First-principles data

- C₁₀H₈N₁₄Zn (P-1, triclinic): r2SCAN+rVV10 per-atom electron population of the occupied Zn(3d) states 10, occupied Zn 3d band centre relative to the VBM -4.85 eV, per-atom electron population of the occupied C(2p) states 2.7, occupied C 2p band centre relative to the VBM -5.48 eV, per-atom electron population of the occupied N(2p) states 3.2, occupied N 2p band centre relative to the VBM -5.07 eV
- MoSbOF9 (P21/c): r2SCAN+rVV10 per-atom electron population of the occupied O(2p) states 4.3, occupied O 2p band centre relative to the VBM -1.37 eV, per-atom electron population of the occupied F(2p) states 5.5, occupied F 2p band centre relative to the VBM -1.84 eV
- C₁₀H₁₉Cl₂N₅O₂ (P-1, triclinic): r2SCAN+rVV10 per-atom electron population of the occupied N(2p) states 3.7, occupied N 2p band centre relative to the VBM -5.94 eV, per-atom electron population of the occupied Cl(3p) states 5.7, occupied Cl 3p band centre relative to the VBM -0.53 eV
- La3Ag4Zn2 (C2/m): r²SCAN per-atom electron population of the occupied Zn(3d) states 10, E_F-referenced center of mass of the occupied Zn 3d partial DOS -7.36 eV